* HfO2 (Pca2₁) doped with Si at 6.25% of the cation sublattice, (001) film, biaxial strain ε = -3%, one quasi-random cation arrangement in a Hf30Si2O64 cell: r2SCAN+rVV10 Q_Bader(Si), mean 3.29 e, Q_Bader(Hf), mean 2.72 e, Q_Bader(O), mean -1.38 e